r2SCAN predicts that Eu2TmTaO6 (space group C2/m) has a μ_Eu (excl. Tm 4f moments) of 6.70 μ_B and a μ_Ta (excl. Tm 4f moments) of 0.04 μ_B.
r²SCAN+rVV10 predicts that Tl2CeTmSe4 (space group P2/m) has a μ_Ce (excl. Tm 4f moments) of 1.01 μ_B.